DFT results

Calculations on octafluorocyclobutane adsorbed on bare β-Ga2O3(010) (0.73 intact molecules per nm²) with ωB97M-V//r2SCAN+rVV10 (remark: not checked against measurements; the surface is metastable, as it has a lower form) yield an adsorption energy E_ads (negative = exothermic) of -0.64 eV.
Calculations on the acid dissociation equilibrium [Y(NH3)(H2O)7]³⁺ ⇌ [Y(NH3)(OH)(H2O)6]²⁺ + H⁺ in water with ωB97M-V/SMD//B3LYP-D4 with no outer waters and a literature proton hydration energy (remark: this method missed its lab check; the method's mean absolute error on like measurements is 4.1 log units) yield an acid dissociation constant (pKa) at 25 °C of 7.3 and a standard molar Gibbs energy of reaction at 25 °C of 41.6 kJ mol⁻¹.
With r2SCAN+rVV10, we obtain for the etch step (*C)3Si(OH) + HCl(g) → (*C)3SiCl + H2O(g) (HCl replacing OH) on 4H-SiC(0001) slab with one OH adsorbed on each top-layer Si atom (computational cell spanning 0.98 nm² in the surface plane) (remark: on the hexagonally stacked one of this polytype's two terraces; the saddle may be that of another motion; charges from the smooth valence density) a q_Bader(reacting Si) at the TS of 2.65 e, a q_Bader(reacting O) at the TS of -1.33 e, a q_Bader(reacting Cl) at the TS of -0.72 e and a q_Bader(reacting H) at the TS of 0.66 e.
With ωB97M-V//ωB97X-D3(BJ), we obtain for gaseous RhCp(C4H6) (name: (butadiene)(cyclopentadienyl)rhodium) (remark: not checked against measurements) an IE_v of 7.27 eV and an adiabatic IE of 6.78 eV.
With r2SCAN molecular dynamics, we obtain for the recoil ejection of Cl from the surface of clean Cu(110) surface after addition of 1.4 Cl/nm² (4.014 eV Cl recoil perpendicular to and away from the surface, outermost site, 2 Cl–Cu surface bonds, cell area 0.72 nm², 0 K, one run) (remark: the fragment may still share charge with the slab where its flight was stopped) a backward pull on the Cl atom 13.04 fs into the trajectory of 1.98 eV/Å, a backward pull on the Cl atom 24.44 fs into the trajectory of 1.86 eV/Å, a backward pull on the Cl atom 40.91 fs into the trajectory of 1.30 eV/Å, a backward pull on the Cl atom 57.68 fs into the trajectory of 0.79 eV/Å and a backward pull on the Cl atom 81.7 fs into the trajectory of 0.34 eV/Å.
Calculations on aqueous-phase Si–N bond cleavage by H2O in the silicon nitride model cluster Si(NHSiH3)(OH)2-NHSiH3 (associative pathway in pure water, 3 extra explicit H2O) with B3LYP-D4/C-PCM (remark: this method missed its lab check; ωB97M-V's Si-N barriers are far below those from measured etch rates) yield a free-energy increase ΔG at 25 °C between the two states identified by ωB97M-V as setting the barrier of 99.3 kJ mol⁻¹.
With r2SCAN on HSE06 geometries, we obtain for substitutional nickel (Ni_Si) in diamond cubic silicon (charge -2, spin 1, about C3v symmetry, nucleus: Si with 1 Ni at 2.26 Å and 3 Si at 2.35 to 2.37 Å, 2.26 Å from the atom with the most spin, mean of 3 alike) a ∫(ρ↑ − ρ↓) dV over the atom's Voronoi cell of 0.155 electrons.
With r2SCAN meta-GGA, we obtain for Mo on W's site at the top of the slip by 1/2[1-11] on (110) in W (Im-3m) (remark: not checked against measurements) a ΔE_seg (site adjacent to the fault plane, nearest position, negative = segregation favored) of -0.048 eV and a change in fault energy per 1% of sites, estimated for a dilute random solid solution of -3.9 mJ/m².
With r2SCAN meta-GGA, we obtain for hexagonal layered AlN with the atomic layers fixed flat (+1% biaxial strain relative to the wurtzite phase's (0001) plane) (remark: not checked against measurements) a film energy relative to the wurtzite-type film of 363.1 meV per formula unit.
Calculations on an O atom (bonded to 3 In and 1 Zn; 2.88 Å from the defect) at an O vacancy holding one H (charge -1; as H on metal; the missing O was bonded to 3 In and 1 Ga; nearest metals Ga at 2.0 Å, In at 2.2 Å, In at 2.3 Å, In at 2.7 Å and In at 3.0 Å) in amorphous InGaZnO4 of low density (5.53 g/cm³) with r2SCAN meta-GGA (remark: not checked against measurements; a learned potential made the glass; metals trap two of the electrons, and in HSE06 such forms are almost never as stable as charge +1; without the cell's charged background, about 0.2 eV higher per unit of positive charge; with the core hole its sign may differ) yield an initial-state O 1s core-level binding energy shift relative to the O average in the defect-free film of 0.42 eV and a defect-induced initial-state shift in the O 1s binding energy of the same atom of 0.00 eV.
Calculations on the Te + Os system (two neutral atoms in free space) (head-on impact, CM-frame energies, lowest electronic state obtained) with scalar-relativistic PBE0 (remark: not checked against measurements; lacks spin-orbit coupling, which matters here) yield a r_min at 1 eV of 1.941 Å, a r_min at 3 eV of 1.873 Å, a r_min at 10 eV of 1.724 Å, a r_min at 30 eV of 1.524 Å and a r_min at 100 eV of 1.262 Å.
With HSE06 hybrid DFT, we obtain for SrZn2 (Imma) (r2SCAN structure, axes a < c < b) an areal ballistic conductance for transport normal to the (111) plane of 0.394 ×10¹⁵ S/m².
Calculations on interstitial Co in ZrO2 (Pca21) with DD-RSH-CAM (remark: a lower state may be missing; a further charge may be stable; this method missed its lab check) yield a lower limit of the stable charge states of -1 e.
Calculations on a phosphorus substitutional on oxygen (P_O) in zincite (zinc oxide) (charge 0, spin 1/2, about C1 symmetry, nucleus: P with 4 Zn at 2.26 to 2.29 Å, part of the defect and with the most spin) with HSE06 hybrid DFT (remark: the isotropic part lacks core polarization) yield an eigenvalue of A(³¹P) closest to zero of -195 MHz, an intermediate-magnitude principal value of the ³¹P hyperfine tensor of -196 MHz and a ³¹P HFC A_zz (principal value of largest magnitude) of 454 MHz.
Calculations on a single Cl atom inserted into amorphous Ta36Si14N50 (in one cell, at the most stable site, with nearby atoms Ta 2.49, Si 2.63, N 2.67, N 2.73, N 2.74, N 2.78, Ta 2.79, N 2.83, N 2.84, Ta 2.84 Å away, without zero-point energy) with PBEsol on rescaled r2SCAN geometries (remark: not checked against measurements; the glass itself settled at a site, which makes this unsure; a learned potential made the glass) yield a ΔE_sol per atom from Cl2(g) at the lowest-energy site of -0.36 eV.
With r2SCAN meta-GGA, we obtain for monoclinic P21/c Hf0.5Zr0.5O2 with 6.25% cation-site Gd doping and 1.56% of O sites vacant for charge compensation (fully relaxed, single Hf15Zr15Gd2O63 SQS) (remark: not checked against measurements) a smallest pseudocubic lattice constant of 5.173 Å, an intermediate pseudocubic lattice parameter of 5.213 Å and a length of the longest pseudocubic cell edge of 5.344 Å.